First-principles data

With PBEsol, we obtain for a (110)-oriented In3Se2S2 surface (space group C2/m) (d_slab = 11.1 Å) a work function of 5.04 eV.
With WC, we obtain for the (100) surface of WPt5 (space group Cmmm) (5.8 Å film) a work function of 5.16 eV.
Calculations on the (0001) surface of Mg2Ga (space group P63/mmc) (21.6 Å film) with MS2 yield a work function of 3.72 eV.
Calculations on the (001) surface of CoCr2Se4 (space group C2/m) (16.3 Å film) with r2SCAN yield a work function of 5.18 eV.
With PBEsol, we obtain for a (110)-oriented Ni3Pt2Fe3Mn2 surface (space group P4mm) (d_slab = 3.7 Å) (remark: not the ground state) a work function of 4.81 eV.
Calculations on a (110)-oriented Ir2FeMg surface (space group Fm-3m) (d_slab = 4.3 Å) with MVS (remark: doubtful) yield a work function of 4.13 eV.
Calculations on a (010)-oriented Hf3Sc2YN6 surface (space group C2/m) (d_slab = 9.6 Å) with PBEsol yield a work function of 2.85 eV.
Calculations on a (100)-oriented Hf8Si surface (space group I4/mmm) (d_slab = 18.6 Å) with MS0 yield a work function of 3.56 eV.